Calculated properties

Formula	Symmetry	Case	Method	Remark	Result
RuCo$_{2}$Ni$_{2}$ (100)	C2/m, no. 12	thickness t = 7.2 Å	SevenNet-0 (machine-learned potential)	-	E$_{surf}$ 2.02 J/m^2
ordered Mg$_{0.5}$Zn$_{0.5}$Sc (110)	Fm$\bar{3}$m, no. 225	thickness t = 9.7 Å	r2SCAN	-	density of states within about 0.2 eV of the Fermi energy 0.956 states/eV per atom
Hf$_{2}$TiS$_{2}$Se$_{4}$	-	atomically thin sheet	HSE06	-	electron affinity χ 5.12 eV
V$_{2}$WMo$_{2}$ (10$\bar{1}$1)	R$\bar{3}$m, no. 166	thickness t = 10.8 Å	PBEsol	-	electron work function 3.70 eV
Ti$_{2}$Rh (001)	Cmcm, no. 63	thickness t = 10.9 Å	TASK	-	density of states within about 0.2 eV of the Fermi energy 0.979 states/eV per atom
WGe$_{2}$ (tungsten digermanide)	I4/mmm, no. 139	$\mathrm{Ag_{Ge}}$ defect, 1 in every 18 substituted	r2SCAN	-	a-axis length 3.323 angstrom; cell length c 8.261 angstrom; mean distance between the dopant and its 10 nearest neighbours 2.757 angstrom; ΔV$_{atom}$/V$_{atom}$ 0.929 %
Sr$_{2}$FePbO$_{6}$	P2$_{1}$/c, no. 14	-	PBEsol+DMFT	not the ground state	maximum dynamically screened moment of a d shell in the paramagnetic state 3.785 μB; maximum instantaneous local moment of a d shell 3.924 μB
V$_{6}$PdSb	Pm$\bar{3}$, no. 200	$\mathrm{Ag_{Pd}}$ defect, 1 in every 4 substituted	PET-OMat-S (machine-learned potential)	-	ΔE$_{sub}$ 1.52 eV